compound; system; method; remark; result
Hf(NH2)Cp adsorbed on Hf/N-terminated HfN(100); -; rev-vdW-DF2; -; "shortest bond from adsorbate Hf to surface N 2.11 Å; shortest bond from adsorbate Hf to surface Hf 3.14 Å; shortest bond from adsorbate C to surface Hf 2.79 Å; shortest bond from adsorbate N to surface Hf 2.29 Å; longest Hf-C bond length within the adsorbate 2.55 Å; longest C-C bond length within the adsorbate 1.44 Å"
Hf(NMe2)4 adsorbed on amorphous Si3N4 with 4.3 F and 4.3 NH per nm²; coverage 0.86 per nm², intact; r2SCAN+rVV10; "one small patch, and a learned potential made the glass; the surface is metastable, as it has a lower form"; "shortest bond from adsorbate Hf to surface N 2.37 Å; shortest bond from adsorbate N to surface Si 1.96 Å; largest change in Hf-N bond length on adsorption 0.277 Å; largest change in C-N bond length on adsorption 0.032 Å"